crystal & space group & case & method & remark & result & experimental value \\
\hline
Sc$_{5}$AgS$_{8}$ & #216 & - & PBEsol & - & hole effective mass (harmonic mean over directions) 0.811 mₑ; VRH shear modulus G 20.73 GPa; Hill Young's modulus E$_{H}$ 57.15 GPa; single-crystal elastic constant C11 96.98 GPa; single-crystal elastic constant C12 69.18 GPa & - \\
W3NbGeSi7 & #99 & - & r2SCAN & - & ρ$_{ph}$(300 K) in the ab plane 17.42 μΩ-cm; e-ph resistivity at 300 K (I ∥ c) 37.14 μΩ-cm; electron-phonon coupling constant λ 0.204; average distance an electron travels between collisions at 300 K 16.57 nm & - \\
ordered In$_{0.5}$Al$_{0.25}$Ga$_{0.25}$S & #1 & on the lattice of In2AlGaSe4 & r2SCAN & without LO-TO splitting & highest phonon wavenumber at q = 0 (without LO–TO splitting) 417 cm-1 & - \\
fluorite-type strontium chloride & - & - & GW (G0W0@LDA) & - & computed minimum direct energy gap 7.944 eV & band gap = 7.5 eV \\
La3Te2S & P-3m1 & - & HISS & - & mean atomic volume 30.7 Å3/atom & - \\
ordered Mg$_{0.5}$Zn$_{0.5}$Hf$_{0.5}$Ti$_{0.5}$N$_{2}$ & #10 & +2.4% biaxial strain in the (001) plane & MACE-MPA-0+D3(BJ) (machine-learned potential) & - & mean atomic volume 10.7 Å3/atom & - \\
ordered Cs$_{0.2}$K$_{0.8}$F & #12 & - & r²SCAN+D3(BJ) & - & electron band mass 0.51 mₑ & - \\
ordered In$_{0.25}$Al$_{0.75}$N & #6 & -1% biaxial strain in the (010) plane & PBEsol & - & computed minimum direct energy gap 2.240 eV & - \\